Task: estimate the r²SCAN result for an In atom (neighbours O at 2.07, 2.13, 2.14, 2.24 and 2.27 Å; nearest metal Ga at 3.02 Å; 7.21 Å from the defect) at an O vacancy holding one H (charge 0; as H on metal; the missing O was bonded to 1 In and 2 Ga; nearest metals Ga at 1.7 Å, In at 2.3 Å, Ga at 2.5 Å, Ga at 3.5 Å and Zn at 3.6 Å) in amorphous InGaZnO4 of low density (5.53 g/cm³) (remark: a learned potential made the glass; it may ionize in a larger cell; this form is never the stable one in HSE06).
Answer: integrated s spin density within the atom's PAW sphere 0.005 electrons, l = 1 projected spin population in the atom's PAW augmentation sphere 0.001 electrons and local d spin magnetization in the PAW sphere 0.001 electrons

Q: What does transition-state theory on r2SCAN+rVV10 give for the reaction O-H* + MoF6 → O-MoF5* + HF at a full inhibitor layer of ethanol (bound by EtOH + OH* → C2H5O* + H2O; 3.4 per nm²) on amorphous SiO2 surface bearing 4.1 OH groups per nm² (1.45 nm² cell, gas at 10 Pa) (remark: not checked against measurements; one patch of a glass that a learned potential made; the slab has a lower form; with estimated vibrations)?
A: The base-10 logarithm of the Arrhenius A factor for reaction from the adsorbed precursor state in s⁻¹ at 400 °C is 11.3 and the log10 of the rate constant from the adsorbed state in s⁻¹ at 400 °C is 0.8.